Computed values

| crystal | space group | case | method | mean atomic volume [Å³/atom] |
|---|---|---|---|---|
| In2TaNbO8 | P2 | - | MACE-MPA-0 (machine-learned potential) | 12.6 |
| sodium palladium selenide Na2Pd3Se4 | Fmmm, no. 69 | - | r2SCAN | 23.0 |
| ordered Mg0.8Zn0.2O | R3m, no. 160 | - | HSE06 | 11.9 |
| MgTiCuIn intermetallic | P4mm, no. 99 | - | vdW-DF | 18.7 |
| Zr2PtS4Se2 | C2/m | - | HSE06+D3(BJ) | 20.9 |
| NbCo4Al | F-43m | +1.5% uniaxial strain along [001] | SG4 | 11.8 |
| Sn3PtS6Se2 | P3m1 | - | PET-OMat-S+D3(BJ) (machine-learned potential) | 22.1 |
| HgLi2GeS2Te2 | Fmm2, no. 42 | - | HSE06 | 26.0 |
| WRhPt intermetallic | Imm2, no. 44 | - | PET-OMAD-S (machine-learned potential) | 14.5 |
| Ga3InTe2S2 | P3m1, no. 156 | - | rVV10 | 28.1 |
| ordered SnSe0.25Te0.75 | R-3m, no. 166 | - | r2SCAN | 31.0 |
| Hf2TeSeS8 | P-1, no. 2 | - | vdW-DF3-opt2 | 22.5 |